Task: estimate the DFT-HSE06 result for the In3AlAs4(11-20) surface (P3m1) (10.5 Å thick film).
Answer: ionization potential (IP) 5.5 eV

Q: What does DFT-r2SCAN give for the MgCdTe2(010) surface (Cm) (6.9 Å thick film)?
A: The ionization potential (IP) is 5.8 eV.

Q: What does DFT (LDA) give for the AlGaN2(11-20) surface (P3m1) (4.7 Å thick film)?
A: The ionization potential (IP) is 5.7 eV.

Task: estimate the DFT (LDA) result for the CsTiSeS2(110) surface (P-1) (3.4 Å thick film).
Answer: ionization potential (IP) 3.4 eV

Q: What does N12-SX give for the CsAlH2(100) surface (Cmcm) (11.9 Å thick film)?
A: The ionization potential (IP) is 2.3 eV.

Task: estimate the DFT-PBEsol result for the Ag2CdGeSe2Te2(110) surface (Fmm2) (9.2 Å thick film).
Answer: ionization potential (IP) 5.2 eV

Task: estimate the DFT-PBEsol result for the Ca2H3Br(10-10) surface (P-3m1) (10.0 Å thick film).
Answer: ionization potential (IP) 3.1 eV

Task: estimate the DFT-PBEsol result for the SrYAuSe3(010) surface (P2_1/m) (4.1 Å thick film).
Answer: ionization potential (IP) 5.0 eV